Calculated properties

elementary step cyclo[CCCH2CH2CCHCH2CH]* → cyclo[CCCH2CHCCHCH2CH]* + H* on the Ir(111) surface / optB88-vdW//rev-vdW-DF2 (remark: the same calculation in rev-vdW-DF2 missed its lab check) / energy barrier for the surface reaction from the adsorbed initial state 0.80 eV
the reaction CH3C(CH2)(CH3)N* → CH3C(CH2)CH3* + N* on Si-terminated tetragonal MoSi2(112) / optB88-vdW//rev-vdW-DF2 (remark: the same calculation in rev-vdW-DF2 missed its lab check; the surface itself rearranges) / energy barrier for the surface reaction from the adsorbed initial state 0.74 eV
surface reaction Co(CH3N(CH2)CH2CH2N(CH3)CH3)(ads) → Co(ads) + CH3N(CH2)CH2CH2N(CH3)CH3(ads) on CoSi2(111) (Si termination) / r2SCAN+rVV10//rev-vdW-DF2 (remark: the same calculation in rev-vdW-DF2 missed its lab check) / energy barrier for the surface reaction from the adsorbed initial state 0.88 eV
CH3NH(a) → CH2NH(a) + H(a) on NiSi(111)-Ni/Si / rev-vdW-DF2 (remark: this method missed its lab check; the barrier may be too low, as DFT didn't follow the whole path) / energy barrier for the surface reaction from the adsorbed initial state 0.95 eV
elementary step CH3C(C)CHC(CH3)CH2O* + * → CH3C(C)CHC(CH3)CHO* + H* on Ru(10-11) / RPBE//rev-vdW-DF2 / energy barrier for the surface reaction from the adsorbed initial state 0.57 eV
SiClN(CH3)2* → N(CH3)2* + SiCl* on Ru/Si-terminated RuSi(110) with the CsCl structure / rev-vdW-DF2 (remark: this method missed its lab check) / energy barrier for the surface reaction from the adsorbed initial state 1.08 eV
reaction SiH3N(CH3)2* → N(CH3)2* + SiH3* on Ni-terminated δ-Ni2Si(100) (axes b < a < c) / RPBE//rev-vdW-DF2 (remark: it probably has a faster way to split) / energy barrier for the surface reaction from the adsorbed initial state 1.05 eV / transition-state energy relative to the gas-phase reactant -0.09 eV
AlH3(a) → AlH2(a) + H(a) on RhAl(110)-Al/Rh / rev-vdW-DF2 (remark: this method missed its lab check) / energy barrier for the surface reaction from the adsorbed initial state 0.03 eV / transition-state energy relative to the gas-phase reactant -3.22 eV
HI* + * → H* + I* on W(110), with * a surface site / rev-vdW-DF2 (remark: this method missed its lab check; the saddle is mainly another motion than the bond's breaking) / energy barrier for the surface reaction from the adsorbed initial state 0.02 eV / transition-state energy relative to the gas-phase reactant -0.83 eV
cleavage of boron from surface-bound BBB, with B2 and B both staying adsorbed, on RuAl(100) terminated by aluminum / r2SCAN+rVV10//rev-vdW-DF2 (remark: the same calculation in rev-vdW-DF2 missed its lab check; the saddle has no imaginary mode on a rigid slab; the top lies below the separated reactants or products) / energy barrier for the surface reaction from the adsorbed initial state 1.98 eV
the reaction Al(N(CH3)2)F2* → AlF2* + N(CH3)2* on Al-terminated Al3Ta(110) / optB88-vdW//rev-vdW-DF2 (remark: the same calculation in rev-vdW-DF2 missed its lab check) / energy barrier for the surface reaction from the adsorbed initial state 1.12 eV / transition-state energy relative to the gas-phase reactant -1.65 eV
the reaction Al(dmap)(CH3)* → Al(dmap)* + CH3* on Al/Ni-terminated NiAl(110), dmap: 1-dimethylamino-2-propoxide / optB88-vdW//rev-vdW-DF2 (remark: the same calculation in rev-vdW-DF2 missed its lab check) / energy barrier for the surface reaction from the adsorbed initial state 1.18 eV